DFT (r2SCAN) run on L10 VRh, substitutional Ge on the Rh site (Ge_Rh), 1 in every 16 substituted finished: average DOS within approximately ±0.4 eV of the Fermi level = 0.956 states/eV per atom
optB88-vdW run on Hf₃Zr₂S₉Se [P3m1, #156] finished: calculated widest DOS gap near the Fermi level E_F = 0.555 eV, calculated energy gap between occupied and unoccupied states = 0.555 eV